Computed values

amorphous InGaZnO4 (cooled at 3 K/ps), O atom (bonded to 2 In and 1 Ga; 3.13 Å from the defect) at an O vacancy (charge +2; the missing O was bonded to 1 In, 1 Ga and 1 Zn; nearest metals Zn at 2.2 Å, Ga at 2.5 Å, In at 2.7 Å, Ga at 3.2 Å and In at 3.4 Å) / HSE06 on r2SCAN geometries (remark: such values missed their lab check; a learned potential made the glass) / ¹⁷O quadrupolar coupling constant C_Q 5.43 MHz